r2SCAN meta-GGA gives the (110) face of LaPtAuGa$_2$ (#129) (4.4-Å-thick slab) a DOS near E$_F$ (about ±0.2 eV) of 0.478 states/eV per atom.
DFT (PBEsol) gives a W atom occupying a vanadium lattice site (site 2 of 8) in V$_2$IrCoGe$_2$ (#6) (1 out of 16) an energy of substitution of 1.10 eV.
HISS predicts that the (10$\bar{1}$0) face of Pd$_4$Cu$_3$Ga$_2$ (#164) (14.5-Å-thick slab) has a DOS near E$_F$ (about ±0.2 eV) of 0.207 states/eV per atom.
r2SCAN meta-GGA predicts that Ti4Rh8Ni3Pd (I4/mmm) has a DOS near E$_F$ (about ±0.4 eV) of 0.862 states/eV per atom and an alloy formation enthalpy from the P4/mmm parent compounds TiRh$_2$Ni and TiRh$_2$Pd of 3.612 meV per atom.
HSE06 hybrid DFT predicts that the (10$\bar{1}$0) face of Ta$_2$Ni$_3$Ge (#194) (4.2-Å-thick slab) has a DOS near E$_F$ (about ±0.2 eV) of 0.807 states/eV per atom.
optB88-vdW predicts that a Cr atom occupying a Pd lattice site in TaPd$_2$ (#71) (1 out of 18) has a DOS near E$_F$ (about ±0.4 eV) of 0.638 states/eV per atom, a spin polarization around the Fermi energy of -3.72 %, a total spin magnetic moment of the cell of 3.565 Bohr magnetons and a largest atomic spin magnetic moment of 2.958 Bohr magnetons.
BEEF-vdW predicts that the (010) surface of Ta5Pt (Cmmm) (20.2 Å film) (remark: doubtful: it includes the strain energy of another functional's geometry) has a surface formation energy of 2.99 J m-2.
PBEsol+DMFT predicts that BaCrP$_2$O$_7$ (#2) has a largest screened d-shell local moment in the paramagnetic phase of 3.924 Bohr magnetons and a highest instantaneous on-site magnetic moment of the d electrons of 3.968 Bohr magnetons.